Computed values

Crystal  Symmetry  Theory  Remark  Formation energy from the elements [eV/atom]
Al2In3P3N2  R3m  r²SCAN  -  -0.30
Cu2O3  Fdd2  r²SCAN+D4  doubtful: it includes the strain energy of another functional's geometry  -0.58
ordered In0.2Ga0.8P0.4As0.6  R3m  r²SCAN+rVV10  doubtful: it includes the strain energy of another functional's geometry  -0.42
ordered Mg0.5Cd0.5GeP2  I-4  GGA-PBEsol  -  -0.19
ZnRuLa  P-6m2  PET-OMAD-S (machine-learned potential)  -  -0.13
SrMg2S3  P-3m1  WC  -  -1.79
RhCu  I41/amd  MS1  doubtful: it includes the strain energy of another functional's geometry  0.08
InGa2BSb4  Pm  GGA-PBEsol  -  0.16
ordered HgS0.5Se0.25Te0.25  Cm  SG4  -  -0.11
Pd2YAs2  P-3m1  LAK  -  -0.78
FeLiCl6  P-1  GGA-PBEsol  -  -0.81
OsTa2  P-3m1  RPA@r²SCAN  -  -0.32